rhombohedral intermetallic Ba3Au (R-3m, #166) by linear response in PBEsol → electron-phonon coupling strength 0.26
ZrSi2-type HfGe2 by linear response in PBEsol → electron-phonon coupling strength 0.35
rhombohedral lithium niobium selenide (LiNb2Se4) (R-3m, #166) by linear response in PBEsol → electron-phonon coupling strength 0.59
orthorhombic intermetallic SrSn2 (Imma, #74) by linear response in PBEsol → electron-phonon coupling strength 0.75
tetragonal zirconium niobium selenide (Zr2Nb3Se) (P4/nmm, #129) by linear response in PBEsol → electron-phonon coupling strength 1.03
rhombohedral lithium aluminum boride (Li2AlB2) (R-3m, #166) by linear response in r2SCAN → electron-phonon coupling strength 0.80
hexagonal intermetallic BaPt (P6_3/mmc, #194) by linear response in PBEsol → electron-phonon coupling strength 0.13
tetragonal lithium ruthenium phosphide (LiRuP) (P4/nmm, #129) by linear response in PBEsol → electron-phonon coupling strength 0.23
Ti3SiC2 MAX phase by linear response in PBEsol → electron-phonon coupling strength 0.29
hexagonal lutetium rhodium boride (LuRh3B2) (P6/mmm, #191) by linear response in r2SCAN → electron-phonon coupling strength 0.95
orthorhombic calcium palladium aluminum silicide (CaPdAlSi) (Cmcm, #63) by linear response in PBEsol → electron-phonon coupling strength 0.47
hexagonal lanthanum gallium telluride (La2Ga2Te) (P6_3/mmc, #194) by linear response in PBEsol → electron-phonon coupling strength 0.15